Calculated properties

Calculations on Ba4MgCdBi4 (Cm) with vdW-DF-cx (remark: doubtful: it includes the strain energy of another functional's geometry) yield a ΔE_mix vs. Cmc21 Ba2MgBi2 and Cmc21 Ba2CdBi2 of 0.137 meV/atom.